Computed values

Ru3Ge7(211) surface (Im-3m); r²SCAN; WF: 4.57 eV
TiCu3P2 (R-3m); r2SCAN+rVV10; mean atomic volume: 13.3 Å³/atom
CsKCu4F12 (I-4m2); r²SCAN; mean atomic volume: 14.5 Å³/atom
Ti2CrPt (Fm-3m); GGA-PBEsol; mean atomic volume: 14.2 Å³/atom
Cu2Ga2O5 (Pna2_1); r²SCAN; highest magnetic moment on any atom: 0.65 μ_B; μ_0M: 0.00 T; energy of the lowest non-ferromagnetic order relative to the ferromagnetic state: -2 meV per magnetic atom
Li2Mn2GaTe5 (P2_1); r²SCAN; heat of formation: -0.65 eV per atom
baddeleyite-type TaON; HSE; heat of formation: -2.03 eV per atom
TaMn2 (P63/mmc); r²SCAN; rigidity modulus: 115 GPa; Young modulus: 261 GPa
Sm4EuNi3C (C2/m); r²SCAN (remark: 4f moments left out; the magnetic order is undecided); highest magnetic moment on any atom: 7.36 μ_B; μ_0M: 0.45 T; magnitude of the spin polarization at the Fermi level: 14 %; energy of the lowest non-ferromagnetic order relative to the ferromagnetic state: 1 meV per magnetic atom
Rh2TaSn (I4/mmm); r²SCAN; heat of formation: -0.48 eV per atom
Ti5Fe2SiC5 (P4/mmm); r²SCAN; net magnetic moment μ: 0.00 μB/atom
Zn2CrS4 (Fd-3m); r2SCAN+rVV10; highest magnetic moment on any atom: 2.12 μ_B; μ_0M: 0.19 T; magnitude of the spin polarization at the Fermi level: 100 %; energy of the lowest non-ferromagnetic order relative to the ferromagnetic state: 23 meV per magnetic atom
Al2B (P-1); r²SCAN; ρ_calc: 2.76 g/cc; cohesive energy per atom: 4.43 eV per atom; total DOS at the Fermi energy: 0.265 per eV per atom
Th2Mn2In(041) surface (Cmmm); r²SCAN; WF: 3.45 eV
CrRh4 (R-3m), double counting: fixed, bands: pbesol, kelvin: 600; PBEsol+DMFT at 600 K with a fixed double counting; DMFT magnetic-ion character of the band-edge states (lesser of the two edge values, 0 if there is no gap or a broad band defines it): 0.00 %
MgInAsTe (Pmn21); HSE; calculated band gap E_g: 1.58 eV
CrGe2 (P4/mmm); r²SCAN; highest magnetic moment on any atom: 2.17 μ_B; μ_0M: 0.00 T; magnitude of the spin polarization at the Fermi level: 0.00 %; energy of the lowest non-ferromagnetic order relative to the ferromagnetic state: -27 meV per magnetic atom
Pb2F3 (Pmmn); r2SCAN+rVV10; ρ_calc: 8.44 g/cc; decomposition energy ΔE_d (compound minus competing phases): 38 meV per atom; cohesive energy per atom: 4.07 eV per atom; total DOS at the Fermi energy: 0.05 per eV per atom
VMn3 (Immm), double counting: fixed, bands: r2scan, kelvin: 600; r2SCAN+DMFT at 600 K with a fixed double counting, paramagnetic; gap in the paramagnetic DMFT spectral function: 0.0 eV; long-time μ_loc (DMFT): 1.82 μ_B; max. local √⟨m_z²⟩ (DMFT): 2.67 μ_B
MnMoO(PO4) (C2/c); r²SCAN (remark: not an altermagnet); maximum spin polarization of the current over all directions: 0.00 %; maximal altermagnetic spin-splitting energy: 0.00 eV; average altermagnetic spin splitting: 0.000 eV
NiAlTaO6 (P4_2nm); r2SCAN+U; ρ_calc: 6.86 g/cc; decomposition energy ΔE_d (compound minus competing phases): 137 meV per atom
IrI2Br2 (C2/m); r2SCAN+rVV10; heat of formation: -0.16 eV per atom
Sr3La2As4 (C2/m); the learned potential PET-MAD, at its own relaxed structure and not DFT's; mean atomic volume of the MLFF-optimized structure: 34.72 Å³/atom; MLFF-predicted E_form after MLFF relaxation: -1.495 eV per atom; ΔE_MLIP vs. competing phases (all phases MLIP-relaxed): 82 meV per atom
CoS (P6_3mc); r²SCAN; bulk modulus K: 69 GPa